With HSE06 hybrid DFT, we obtain for the (001) surface of V3Cr2 in I4/mmm (21.8 Å film) a work function of 3.90 eV. With DFT (PBEsol), we obtain for the (101) surface plane of Pt3Mg5 in I4/mcm, no. 140 (4.7 Å thick) a work function of 3.77 eV.